clean Cu(100) single-crystal surface, ordered monolayer of the phosphonic acid C2H7O3P (R-PO(OH)2 → RPO3H* + ½ H2, R = ethyl); optB88-vdW on rev-vdW-DF2 geometries (remark: not checked against measurements; a small difference, which magnifies errors); differential reaction energy per molecule from 3.94 to 4.51 molecules/nm² (negative = favorable): -2.1 eV